Compound	Case	Functional	Remark	Harmonic wavenumber [cm-1]
SiO2(101) (α-cristobalite, 4.9 single silanols/nm²)	band of the Hf-Cl stretch of Cl bonded to Hf (the lower in wavenumber of 2 such; one mode per cell) at the reacting site after the step Si-O-H* + HfCl4 → Si-O-HfCl3* + HCl (earlier: SiCl4 binds at O-H and loses Cl as HCl, then H2O replaces the grafted group's Cl with OH, releasing HCl (three times)), 1.6 nm² supercell	rev-vdW-DF2	such values missed their lab check in r2SCAN+rVV10; the product may have lower forms; less sure, as it couples to atoms that were held	314